compound	symmetry	method	result
NiPd3O6	Cmmm	r2SCAN+U	principal component of the electric field gradient at the nickel site 8.65 ×10²¹ V/m²; η of the EFG at Ni 0.43; absolute value of the nuclear quadrupole coupling constant of nickel 33.9 MHz; highest Ni NQR frequency 17.5 MHz
Ca3Ag9In2	Immm, No. 71	DFT-r2SCAN	principal component of the electric field gradient at the indium site 6.64 ×10²¹ V/m²; η of the EFG at In 0.85; absolute value of the nuclear quadrupole coupling constant of indium 124 MHz; highest In NQR frequency 19.4 MHz
Ta3Cr3N	Fd-3m, No. 227	DFT-r2SCAN	principal component of the electric field gradient at the tantalum site -9.83 ×10²¹ V/m²; η of the EFG at Ta 0.73; absolute value of the nuclear quadrupole coupling constant of tantalum 754 MHz; highest Ta NQR frequency 152 MHz; principal component of the electric field gradient at the nitrogen site -0.51 ×10²¹ V/m²; η of the EFG at N 0.00
Nb3TeI4Cl3	P3m1, No. 156	r2SCAN+rVV10	principal component of the electric field gradient at the chlorine site -5.22 ×10²¹ V/m²; η of the EFG at Cl 0.08; absolute value of the nuclear quadrupole coupling constant of chlorine 10.3 MHz; highest Cl NQR frequency 5.17 MHz
Mg2MoO4(SeO3)	P21	DFT-r2SCAN	principal component of the electric field gradient at the molybdenum site -3.64 ×10²¹ V/m²; η of the EFG at Mo 0.87; absolute value of the nuclear quadrupole coupling constant of molybdenum 1.94 MHz; highest Mo NQR frequency 0.523 MHz; principal component of the electric field gradient at the selenium site -36.5 ×10²¹ V/m²; η of the EFG at Se 0.05
SrAgGa2Ge	Imm2, No. 44	DFT-r2SCAN	principal component of the electric field gradient at the strontium site 1.79 ×10²¹ V/m²; η of the EFG at Sr 0.18; absolute value of the nuclear quadrupole coupling constant of strontium 13.2 MHz; highest Sr NQR frequency 2.19 MHz; principal component of the electric field gradient at the silver site -5.74 ×10²¹ V/m²; η of the EFG at Ag 0.49
TlBaI3	R-3, No. 148	r2SCAN+rVV10	principal component of the electric field gradient at the thallium site 3.89 ×10²¹ V/m²; η of the EFG at Tl 0.00; principal component of the electric field gradient at the barium site 1.53 ×10²¹ V/m²; η of the EFG at Ba 0.00; absolute value of the nuclear quadrupole coupling constant of barium 8.71 MHz; highest Ba NQR frequency 4.36 MHz
ScPd2Cu2	C2/m	DFT-r2SCAN	principal component of the electric field gradient at the scandium site 1.79 ×10²¹ V/m²; η of the EFG at Sc 0.21; absolute value of the nuclear quadrupole coupling constant of scandium 9.55 MHz; highest Sc NQR frequency 2.04 MHz; principal component of the electric field gradient at the palladium site -5.82 ×10²¹ V/m²; η of the EFG at Pd 0.49
AgCuAl2Te4	I-4, No. 82	r2SCAN+rVV10	principal component of the electric field gradient at the tellurium site -19.3 ×10²¹ V/m²; η of the EFG at Te 0.82
Sc2Rh5B2Sb	P4/mbm, No. 127	DFT-r2SCAN	principal component of the electric field gradient at the scandium site 1.60 ×10²¹ V/m²; η of the EFG at Sc 0.84; absolute value of the nuclear quadrupole coupling constant of scandium 8.51 MHz; highest Sc NQR frequency 1.68 MHz; principal component of the electric field gradient at the boron site -0.57 ×10²¹ V/m²; η of the EFG at B 0.34
VCr3Pd12	P4/mmm, No. 123	DFT-r2SCAN	principal component of the electric field gradient at the vanadium site -0.98 ×10²¹ V/m²; η of the EFG at V 0.00; absolute value of the nuclear quadrupole coupling constant of vanadium 1.24 MHz; highest V NQR frequency 0.265 MHz
Zr2Zn16In	R3m, No. 160	DFT-r2SCAN	principal component of the electric field gradient at the indium site -10.1 ×10²¹ V/m²; η of the EFG at In 0.00; absolute value of the nuclear quadrupole coupling constant of indium 189 MHz; highest In NQR frequency 31.5 MHz